alpha-iron disilicide, uniaxial strain ε = -0.75% along [100] by PBEsol => density of states N(E) averaged over approximately EF ± 0.2 eV 0.372 states/eV per atom, average vF 2.352 10⁵ m/s
WNbSSe3 in P3m1 by rev-vdW-DF2 => density of states N(E) averaged over approximately EF ± 0.2 eV 0.534 states/eV per atom
SnCo₃PtS₂ in R-3m by LDA (VWN) (remark: doubtful) => density of states N(E) averaged over approximately EF ± 0.2 eV 0.937 states/eV per atom, spin polarization near EF 1.07 %
WHf₃CN₃ in P4mm by rSCAN (remark: doubtful) => density of states N(E) averaged over approximately EF ± 0.2 eV 0.370 states/eV per atom
ZrFe₂BaO₆ in P4/mmm by PBEsol => density of states N(E) averaged over approximately EF ± 0.2 eV 0.526 states/eV per atom, spin polarization near EF -62.98 %, largest atomic spin magnetic moment 2.105 μB
Ir₃PtGeSi₃ in Pm, uniaxial strain ε = +2.4% along [010] by PBEsol => density of states N(E) averaged over approximately EF ± 0.2 eV 0.318 states/eV per atom, energy difference ΔE with respect to the unstrained lattice 3.722 meV atom⁻¹, axial stress under uniaxial loading (tensile positive) 3.138 GPa
NbZrSi₂ in Pmmm by PW91 => density of states N(E) averaged over approximately EF ± 0.2 eV 0.579 states/eV per atom, average vF 5.127 10⁵ m/s
CaZrCo4Si4 in C2/m, -0.75% uniaxial strain along [010] by LDA (remark: doubtful: the average over energy may be far from the value at the Fermi level itself, and can even change the other way) => density of states N(E) averaged over approximately EF ± 0.2 eV 0.553 states/eV per atom